{"compound": "KGeF3", "space_group": "P21/m", "system": "neutral K interstitial, 30-atom cell", "method": "r2SCANh", "calculated widest band gap in the vicinity of the Fermi level [eV]": 3.230, "net magnetic moment of the simulation cell (spin only) [μ_B]": 1, "highest spin magnetic moment among all atomic sites [μ_B]": 0.079}
{"compound": "Ga8Se3S5", "space_group": "P3m1", "system": "neutral S vacancy (site 2 of 5), 48-atom cell, from the pure elements", "method": "rVV10", "energy of formation [eV]": 3.08}
{"compound": "TaW3N4", "space_group": "C2", "method": "r2SCAN+SOC", "E_form [eV/atom]": -0.46}
{"compound": "tetragonal Al₂Pd₉Nb", "space_group": "P4/mmm", "system": "V_Nb⁰, 48-atom cell, μi = μi(pure element)", "method": "PET-OMAD-S (machine-learned potential)", "remark": "doubtful: the cells may differ in a second way, such as a distortion that only some of them made, so their differences needn't come from the stated change", "energy of formation [eV]": 2.95}
{"compound": "tetragonal Zr₂Sr₂Sb₂OF₂ (100) surface", "space_group": "I4/mmm", "system": "6.5 Å slab", "method": "GGA-PBEsol", "workfunction [eV]": 3.06}
{"compound": "hexagonal Al₃Cu₂Sc", "space_group": "P6/mmm", "method": "PET-OMAD-S (machine-learned potential)", "V/N [Å³/atom]": 15.5}
{"compound": "rhombohedral Ti₂Hf₂CN₃", "space_group": "R3m", "system": "Nᵢ⁰, periodic cell with 32 atoms", "method": "r²SCAN", "DOS near EF (about ±0.4 eV) [states/eV per atom]": 0.313}
{"compound": "trigonal Cd₂Mg₂S₃Te (11-20) surface", "space_group": "P3m1", "system": "8.4 Å slab", "method": "HSE", "calculated minimum vertical band gap [eV]": 2.615}
{"compound": "KIrF6", "space_group": "R-3m", "system": "(11-20) surface, 3.8 Å film", "method": "r2SCAN+rVV10", "net magnetization [μ_B/atom]": 0.25}
{"compound": "VIr3", "space_group": "Pm-3m", "system": "Au substituting for Ir, 1 in 24", "method": "r2SCAN+D3(BJ)-ATM+SOC", "DOS near EF (about ±0.4 eV) [states/eV per atom]": 0.677}
{"compound": "cubic V₄MgS₈ (001) surface", "space_group": "F-43m", "system": "9.7 Å slab", "method": "r²SCAN", "conduction band minimum below the vacuum level [eV]": 5.49}
{"compound": "triclinic In₂SiS₂Se", "space_group": "P-1", "method": "r2SCAN-L", "hole effective mass mh* harmonically averaged over directions [m0]": 0.855}
{"compound": "orthorhombic BiIn₂RuO₈", "space_group": "Cmmm", "system": "V_In⁰, periodic cell with 24 atoms", "method": "HSE", "DOS near EF (about ±0.4 eV) [states/eV per atom]": 0.045, "degree of spin polarisation around EF [%]": -27.94, "net magnetic moment of the simulation cell (spin only) [μ_B]": 1, "highest spin magnetic moment among all atomic sites [μ_B]": 0.639}
{"compound": "SrAu2SiSe4", "space_group": "I222", "system": "(100) surface, 16.4 Å film", "method": "GGA-PBEsol", "VBM depth below vacuum [eV]": 4.90}
{"compound": "trigonal ZnCd₅S₂Se₄ (10-10) surface", "space_group": "P31m", "system": "18.9 Å slab", "method": "r2SCAN-L", "conduction band minimum below the vacuum level [eV]": 4.32}
{"compound": "In4Al4N2As5P", "space_group": "Cm", "method": "PET-MAD-S 1.6 (machine-learned potential)", "V/N [Å³/atom]": 21.5}
{"compound": "InGa3Te3Se", "space_group": "Cm", "method": "r2SCAN+D3(BJ)", "calculated VBM–CBM gap [eV]": 0.59}
{"compound": "monoclinic Ge₂BiSbSe₅", "space_group": "Cm", "method": "LDA", "V/N [Å³/atom]": 25.3}
{"compound": "HfPtGe", "space_group": "Pnma", "method": "r²SCAN", "calculated HOMO-LUMO gap [eV]": 0.000}
{"compound": "tetragonal Pd₉Y₂Te", "space_group": "P4/mmm", "system": "Zr_Y, 1/4 substitution", "method": "HSE", "remark": "doubtful: it includes the strain energy of another functional's geometry", "ΔE_sub [eV]": 0.20}
{"compound": "tetragonal ZnAg₂SiTe₄", "space_group": "I-4", "method": "GGA-PBEsol", "E_form [eV/atom]": -0.13}
{"compound": "monoclinic Ti₅O₂ (001) surface", "space_group": "C2/c", "system": "5.4 Å slab", "method": "GGA-PBEsol", "DOS near EF (about ±0.2 eV) [states/eV per atom]": 1.020}
{"compound": "trigonal Nb₂CSTe", "space_group": "P3m1", "method": "SevenNet-l3i5+D3(BJ) (machine-learned potential)", "E_form [eV/atom]": -0.75}
{"compound": "orthorhombic ordered Sn₀.₃Si₀.₇", "space_group": "Imm2", "system": "V_Si⁰ (site 1 of 7), 30-atom supercell, Sn-rich conditions", "method": "SevenNet-l3i5 (machine-learned potential)", "energy of formation [eV]": 2.59}